First-principles data

Within r2SCAN, θ-CuAl2 with Cu substituted on Al sites at the (112)[1-10] symmetric tilt grain boundary (substitutional at Al, d = 0.9 Å from the GB plane, antisite coverage 1 per 0.83 nm²) (remark: not checked against measurements) is found to have a ΔE_seg from a substitutional site in bulk CuAl2 (negative = attractive) of -0.50 eV.